[r2SCAN+rVV10] Hg2SeTe (P-4m2): cell volume per atom = 31.8 Å^3/atom
[DFT (r2SCAN)] monoclinic O6SbScSr2: electronic contribution to the dielectric constant from r2SCAN = 3.90
[DFT (r2SCAN)] InNi2Y2 (Cmmm): total magnetic moment per atom = 0.00 μB/atom
[DFT (r2SCAN)] F6InTa (R-3): cell volume per atom = 19.0 Å^3/atom
[DFT (r2SCAN)] RbKO (P4/nmm): ρ_calc = 3.38 g/cm3, energy relative to the most stable decomposition products = 20 meV/atom, E_coh = 2.57 eV per atom
[DFT (PBE)] CaCo6La2 (I41/amd): ρ_calc = 7.66 g/cm3, energy relative to the most stable decomposition products = 80 meV/atom, E_coh = 4.48 eV per atom, DOS(EF) = 1.31 per eV per atom
[DFT (PBE)] O3Ta2 (R-3), non-spin-polarized: cell volume per atom = 13.9 Å^3/atom
[PBEsol+DMFT at 600 K] FeLi3N2 (Ibam), double counting: following, kelvin: 600: smaller of the magnetic-ion shares of the valence and conduction band edge states in DMFT, taken as 0 when no gap exists or a wide band sets it = 42 %